DFT results

compound, case, method, remark, "length of the Si–H bond formed in the reaction, in the product geometry [Å]"
(2×1)-reconstructed Si(100) carrying one H on every dimer atom, "etch step (*Si)SiCl3 + HCl(g) → *SiH + SiCl4(g) (HCl breaking the last Si-Si back bond; once the site has reacted with 2 HCl), surface area of 1.18 nm² per cell", r2SCAN+rVV10, other bonds change too, 1.48